Calculated properties

r2SCAN+rVV10 run on a-HfF4, ligand transfer F* + SiBr4 → Br* + SiFBr3, which hands Br to a top Hf atom (originally bonded to 6 F), 1.39 nm² cell (remark: one site of one small amorphous model) finished: q_Bader(F, reacting atom) at the TS = -0.85 e, q_Bader(Hf, reacting atom) at the TS = 2.83 e, q_Bader(Si, reacting atom) at the TS = 2.72 e, q_Bader(Br, reacting atom) at the TS = -0.54 e